Calculated properties

crystal & case & method & remark & binding energy Eb of the oxygen 1s level with respect to the vacuum level of the surface without adsorbates (calibrated to one measured line) [eV] & O 1s chemical shift referenced to the substrate's own O 1s line [eV] \\
\hline
TMS-functionalized α-cristobalite SiO2(101) with 2.4 O-TMS and 2.4 OH per nm² & surface O atom (bonded to H and Si, and to Ta of the adsorbate; 3.4 Å below the adsorbate-free surface's top heavy atom) beside intact adsorbed TaF5, coverage 0.61 per nm² & HSE06 ΔSCF on r2SCAN+rVV10 geometries & its lab check passed, but had no case like this; one of several forms of this termination & 539.31 & 2.08 \\
amino-functionalized (001) facet of monoclinic-phase HfO2, carrying 3.8 NH2 bridges and 3.8 OH bridges per nm² & O atom (bonded to O, and to Hf of the surface; accepting an H bond from N) of intact adsorbed O3, coverage 0.95 per nm² & PBEsol ΔSCF on r2SCAN+rVV10 geometries & its lab check passed, but had no case like this; the surface is metastable, as it has a lower form; at best metastable, as a reacted form is lower; a bond of the surface opens & 535.91 & 1.10 \\